Calculated properties

DFT-PBE predicts that hexagonal BaVSe3 (P63/mmc) has an electronic DOS in a window of about ±0.2 eV centered on the Fermi energy of 0.735 states/eV per atom, a spin polarization ratio near the Fermi energy of 70.45 % and a largest atomic spin magnetic moment of 1.130 μB.
RPBE gives tetrataenite (FeNi) (+1% biaxial strain in the (001) plane) an electronic DOS in a window of about ±0.2 eV centered on the Fermi energy of 0.601 states/eV per atom, an average vF of 4.879 10⁵ m/s, a spin polarization ratio near the Fermi energy of -48.03 % and a largest atomic spin magnetic moment of 2.679 μB. In experiments on unstrained Fe0.5Ni0.5 (alloy, Fm-3m), the ordered moment is 2.54 μB (single crystal, for Fe, 300 K, disordered, neutron scattering).
DFT (LDA) predicts that palladium (Pd) (No. 225) has an electronic DOS in a window of about ±0.2 eV centered on the Fermi energy of 2.071 states/eV per atom, an average vF of 3.080 10⁵ m/s, a Voigt–Reuss–Hill shear modulus of 58.97 GPa, a Hill Young's modulus EH of 162.8 GPa, a c11 of 270.4 GPa and a c12 of 204.5 GPa. When it is measured, the shear modulus is 44 GPa (fcc), the Young's modulus is 124 GPa (in tension), the C11 is 234.1 GPa (0 K, adiabatic) and the C12 is 176 GPa (cubic, single crystal, 298 K, adiabatic).
WC gives L21 Co2VSi (on the lattice of Co2FeSi) an electronic DOS in a window of about ±0.2 eV centered on the Fermi energy of 1.004 states/eV per atom, an average vF of 1.924 10⁵ m/s, a spin polarization ratio near the Fermi energy of 25.96 % and a largest atomic spin magnetic moment of 0.980 μB.
DFT-PBE predicts that Al2 C3 Nb1 (No. 71) has an electronic DOS in a window of about ±0.2 eV centered on the Fermi energy of 0.459 states/eV per atom.
rev-vdW-DF2 predicts that Pb1 S3 Sn1 (No. 160) (+2.4% biaxial strain in the (0001) plane) (remark: doubtful: the average over energy may be far from the value at the Fermi level itself, and can even change the other way) has an electronic DOS in a window of about ±0.2 eV centered on the Fermi energy of 0.175 states/eV per atom.
optB88-vdW predicts that Cr2 Fe1 N1 Ru1 (No. 123) (+2% biaxial strain in the (110) plane) has an electronic DOS in a window of about ±0.2 eV centered on the Fermi energy of 1.269 states/eV per atom.
DFT-PBEsol predicts that La2PtZnGe2 (P-6m2) (on the lattice of La2PtCdGe2) has an electronic DOS in a window of about ±0.2 eV centered on the Fermi energy of 0.532 states/eV per atom.
rev-vdW-DF2 predicts that Hf2VTiSi4 (Pm) has an electronic DOS in a window of about ±0.2 eV centered on the Fermi energy of 0.483 states/eV per atom.
DFT (LDA) gives C1 N3 Nb2 Ti2 (No. 139) (+1.2% shear strain between [110] and [001]) an electronic DOS in a window of about ±0.2 eV centered on the Fermi energy of 0.407 states/eV per atom, a total energy per atom referenced to zero strain of 0.713 meV atom⁻¹ and a shearing stress of 1.904 GPa.
DFT-PBE predicts that Pb1 Sn1 (No. 225) has an electronic DOS in a window of about ±0.2 eV centered on the Fermi energy of 0.620 states/eV per atom.
DFT-r2SCAN predicts that Si2 Ti1 V1 (No. 47) has an electronic DOS in a window of about ±0.2 eV centered on the Fermi energy of 0.639 states/eV per atom and an average vF of 3.973 10⁵ m/s.